DFT results

Formula; Case; Method; net μ_spin per cell [μ_B]; Largest atomic spin magnetic moment [μ_B]
double perovskite Ba2NaOsO6; neutral H_i, 30-atom simulation cell; HSE; 4; 0.708